First-principles data

compound & symmetry & method & density of electronic states g(E) within roughly 0.4 eV on either side of the Fermi level [states/eV per atom] \\
\hline
NbRh & P4/mmm & HISS & 0.663 \\